Computed values

r2SCAN meta-GGA gives Al<sub>2</sub>B<sub>3</sub>N<sub>5</sub> (I-4m2) a lattice constant a of 2.744 Å and a lattice constant c of 20.08 Å.
r2SCAN meta-GGA gives Cd2HgZn3Te6 (Pm) a lattice constant a of 7.783 Å, a lattice constant b of 4.468 Å and a lattice constant c of 10.96 Å.
r2SCAN meta-GGA predicts that Zn-site In (In<sub>Zn</sub>) in Pd<sub>3</sub>ZnO<sub>6</sub> (palladium zinc oxide) (Cmmm) (substituted fraction x = 1/4) has a lattice constant a of 7.111 Å, a lattice constant b of 9.935 Å, a lattice constant c of 3.151 Å, a mean distance from the doped site to its 8 nearest neighbours of 2.319 Å and a change in volume per atom of 1.483 %.
r2SCAN meta-GGA gives Si-site B (B<sub>Si</sub>) in ordered Si<sub>0.5</sub>Ge<sub>0.25</sub>Sn<sub>0.25</sub> (Fmm2) (substituted fraction x = 1/16) a lattice constant a of 4.011 Å, a lattice constant b of 9.577 Å, a lattice constant c of 10.29 Å, a mean distance from the doped site to its 4 nearest neighbours of 2.171 Å and a change in volume per atom of -2.855 %.
r2SCAN meta-GGA gives CaYPd4Al2 (P-6m2) a lattice constant a of 4.329 Å and a lattice constant c of 9.410 Å.
r2SCAN meta-GGA gives intermetallic Au<sub>2</sub>Ag<sub>7</sub>InSn<sub>2</sub> (Amm2) a lattice constant a of 9.457 Å, a lattice constant b of 3.046 Å and a lattice constant c of 16.03 Å.
r2SCAN meta-GGA predicts that In-site Bi (Bi<sub>In</sub>) (11-fold site) in intermetallic Ni<sub>2</sub>In<sub>3</sub> (P-3m1) (substituted fraction x = 1/18) has a lattice constant a of 4.398 Å, a lattice constant c of 5.314 Å, a mean distance from the doped site to its 11 nearest neighbours of 2.966 Å and a change in volume per atom of 1.193 %.
r2SCAN meta-GGA gives intermetallic ScZr<sub>5</sub>Ru<sub>4</sub> (P4/mmm) a lattice constant a of 3.270 Å, a lattice constant c of 17.28 Å, a density of 8.136 g/cm³, a mean distance to the nearest neighbour of 2.857 Å and a shortest distance between two atoms of 2.820 Å.
r2SCAN meta-GGA gives CaLaCuTe<sub>3</sub> (calcium lanthanum copper telluride) (Cmcm) a lattice constant a of 4.355 Å, a lattice constant b of 14.23 Å and a lattice constant c of 11.96 Å.
HSE06 hybrid DFT predicts that Sn substituting for As (9-fold site) in CsRb3Cu2As2 (Pm) (25% Sn) has a lattice constant a of 6.427 Å, a lattice constant b of 6.545 Å, a lattice constant c of 6.993 Å, a mean distance from the doped site to its 2 nearest neighbours of 2.570 Å and a change in volume per atom of 5.847 %.
GGA-PBEsol predicts that Ga-site Hg (Hg<sub>Ga</sub>) in intermetallic FeCo<sub>2</sub>Ga (Fm-3m) (substituted fraction x = 1/8) has a lattice constant a of 5.669 Å, a mean distance from the doped site to its 8 nearest neighbours of 2.546 Å and a change in volume per atom of 1.703 %.
r2SCAN meta-GGA predicts that O-site Cl (Cl<sub>O</sub>) (next to 5 Mg and 1 Zn) in ordered Mg<sub>0.5</sub>Zn<sub>0.5</sub>O (C2/m) (substituted fraction x = 1/18) has a lattice constant a of 10.10 Å, a lattice constant b of 3.044 Å, a lattice constant c of 8.705 Å, a mean distance from the doped site to its 6 nearest neighbours of 2.372 Å and a change in volume per atom of 5.823 %.
r2SCAN meta-GGA gives WSi<sub>2</sub> (tungsten silicide) (Cmcm) a lattice constant a of 3.211 Å, a lattice constant b of 12.28 Å, a lattice constant c of 4.158 Å, a density of 9.726 g/cm³, a mean distance to the nearest neighbour of 2.585 Å and a mean distance from Si to its 10 nearest neighbours of 2.633 Å. When WSi2 (MoSi2 type (C11b), I4/mmm) is measured, the density is 9.75 g/cm³ (X-ray density).
HSE06 hybrid DFT predicts that Ca2MgSbBi (Cmc21) has a lattice constant a of 4.697 Å, a lattice constant b of 17.65 Å, a lattice constant c of 7.383 Å, a density of 4.723 g/cm³, a mean distance to the nearest neighbour of 3.012 Å and a shortest distance between two atoms of 2.852 Å.
r2SCAN meta-GGA gives Y-site In (In<sub>Y</sub>) (17-fold site) in YSi<sub>3</sub> (yttrium silicide) (I4/mmm) (substituted fraction x = 1/8) a lattice constant a of 7.216 Å, a lattice constant c of 10.94 Å, a mean distance from the doped site to its 17 nearest neighbours of 3.313 Å and a change in volume per atom of 0.828 %.
r2SCAN meta-GGA gives Sc<sub>6</sub>Sn<sub>2</sub>N (scandium tin nitride) (Fm-3m) a lattice constant a of 8.973 Å, a density of 4.791 g/cm³, a mean distance to the nearest neighbour of 2.413 Å and a shortest distance between two atoms of 2.196 Å.
r2SCAN meta-GGA gives O-site N (N<sub>O</sub>) (site 3 of 4) in dolerophanite (Cu<sub>2</sub>SO<sub>5</sub>) (substituted fraction x = 1/20) a lattice constant a of 9.526 Å, a lattice constant b of 6.171 Å, a lattice constant c of 7.362 Å, a mean distance from the doped site to its nearest neighbour of 1.589 Å and a change in volume per atom of -0.736 %.
r2SCAN meta-GGA gives Mn-site Bi (Bi<sub>Mn</sub>) in Cd<sub>2</sub>MnHgTe<sub>4</sub> (cadmium manganese mercury telluride) (Pmm2) (substituted fraction x = 1/4) a lattice constant a of 4.698 Å, a lattice constant b of 9.211 Å, a lattice constant c of 6.540 Å, a mean distance from the doped site to its 4 nearest neighbours of 3.044 Å and a change in volume per atom of 3.113 %.
r2SCAN meta-GGA predicts that O-site N (N<sub>O</sub>) (next to 1 Cd, 3 Na and 2 Sn) in Na<sub>2</sub>CdSnO<sub>4</sub> (sodium cadmium tin oxide) (P2/m) (substituted fraction x = 1/16) has a lattice constant a of 5.731 Å, a lattice constant b of 3.225 Å, a lattice constant c of 5.759 Å, a mean distance from the doped site to its 6 nearest neighbours of 2.348 Å and a change in volume per atom of 0.492 %.
r2SCAN meta-GGA predicts that O substituting for N (site 2 of 4) in Ti4Hf3C3N4 (I4mm) (25% O) has a lattice constant a of 3.139 Å, a lattice constant c of 30.88 Å, a mean distance from the doped site to its 6 nearest neighbours of 2.256 Å and a change in volume per atom of 0.198 %.
r2SCAN meta-GGA gives W-site vanadium in hexagonal tungsten monocarbide (substituted fraction x = 1/18) a lattice constant a of 2.907 Å, a lattice constant c of 2.829 Å, a mean distance from the doped site to its 6 nearest neighbours of 2.185 Å and a change in volume per atom of -0.583 %.
r2SCAN meta-GGA gives intermetallic Nb<sub>5</sub>CrMn<sub>4</sub> (P4/mmm) a lattice constant a of 3.060 Å, a lattice constant c of 15.33 Å, a density of 8.519 g/cm³, a mean distance to the nearest neighbour of 2.648 Å and a shortest distance between two atoms of 2.643 Å.
HSE06 hybrid DFT predicts that Sn-site Be (Be<sub>Sn</sub>) in α-tin(II) sulfide (substituted fraction x = 1/16) has a lattice constant a of 11.41 Å, a lattice constant b of 3.911 Å, a lattice constant c of 4.540 Å, a mean distance from the doped site to its 3 nearest neighbours of 2.033 Å and a change in volume per atom of -0.038 %.
r2SCAN meta-GGA gives In-site Cd (Cd<sub>In</sub>) (site 4 of 7) in In<sub>7</sub>P<sub>2</sub>Sb<sub>5</sub> (Cm) (substituted fraction x = 1/21) a lattice constant a of 7.780 Å, a lattice constant b of 4.490 Å, a lattice constant c of 26.00 Å, a mean distance from the doped site to its 4 nearest neighbours of 2.773 Å and a change in volume per atom of -0.435 %.